Within MACE-MPA-0 (machine-learned potential), FeRh₂Al₈ intermetallic [#71] (remark: not the ground state) is found to have a bulk modulus of 133 GPa.

the (100) In₅PAs₄ surface [#139] (t_film = 7.9 Å) was studied in optPBE-vdW (remark: doubtful: it includes the strain energy of another functional's geometry), where its specific surface energy equals 0.55 J m-2.

the manganese iron germanide Mn₂Fe₃Ge₃ [#166] was studied in rVV10 (remark: doubtful), where its density of states within about 0.4 eV of the Fermi energy equals 0.785 states/eV per atom, its near-EF spin polarization equals 30.04 %, its Voigt–Reuss–Hill shear modulus equals 101.1 GPa, its Young's modulus (Voigt–Reuss–Hill average) equals 257.6 GPa, its Γ-point frequency of the computational cell's topmost phonon branch equals 307.4 cm-1 and its largest on-site spin moment equals 2.427 μ_B.

Ga2TeS [P63mc] was studied in PET-OMat-S+D3(BJ) (machine-learned potential), where its minimum optical phonon frequency ω_min at the Γ point (imaginary modes negative) equals 17.37 cm-1.

Within LDA, CaAuCuGe2 [I-4m2] (remark: doubtful: it includes the strain energy of another functional's geometry) is found to have a ΔEf of -0.44 eV atom⁻¹.

Within r2SCAN+rVV10, the (100) Cu₂AlBS₄ surface [#82] (t_film = 7.6 Å) is found to have an ionization potential of 5.70 eV.

Within GGA-PBEsol, the yttrium scandium indium nitride Y₃ScIn₂N₆ [#47] is found to have an average volume per atom of 13.2 Å³ per atom.

Within r2SCAN+D3(BJ), a two-dimensional crystal of tantalum tungsten sulfide TaW₂S₆ [#8] (2-layer) is found to have a density of states within about 0.2 eV of the Fermi energy of 0.295 states/eV per atom.

A P substitutional on N (PN) (site 1 of 8) in indium gallium aluminum nitride InGa₅Al₂N₈ [#8] (1 in every 16 substituted) was studied in HISS+SOC, where its calculated largest gap near EF equals 3.113 eV and its calculated energy gap between occupied and unoccupied states equals 3.113 eV.

Within r²SCAN, Ge substituting for P (next to 3 Al and 1 Ga) in Ga5Al3N6P2 [Cm] (1 in 4) is found to have a lattice constant a of 12.64 Å, a lattice constant b of 3.276 Å, a lattice constant c of 11.65 Å, a mean dopant–neighbour distance over the 4 closest atoms of 2.292 Å and a relative change in volume per atom of 0.806 %.

A thin (110)-oriented layer of Pt₃Cu intermetallic (approx. thickness: 10 Å, orientation: {100} (parent cubic basis)) was studied in GGA-PBEsol, where its density of states within about 0.2 eV of the Fermi energy equals 1.385 states/eV per atom.

Within GGA-PBEsol, a P substitutional on S (PS) (5-fold site) in rhodium cobalt sulfide RhCo₈S₈ [#139] (1 in every 16 substituted) is found to have a substitution energy E_sub of 0.15 eV.